Simulation summary

Formula; Symmetry; System; Theory; Remark; Surface energy [J/m²]
(001) In3 Sb1 Te3 surface; Cm; -; r2SCAN+rVV10; may be polar; 0.49
TbFe2Ge2; I4/mmm; (103) surface; r2SCAN; -; 1.26